Crystal & Symmetry & Theory & Shear modulus [GPa] & Young's modulus [GPa] \\
\hline
Pd5Al & Pnma & r2SCAN & 55 & 149 \\